DFT results

* Al₃NSb₂ (space group I4̄m2): hybrid DFT (HSE06) lowest zone-center optical phonon frequency (negative if imaginary) 52.26 1/cm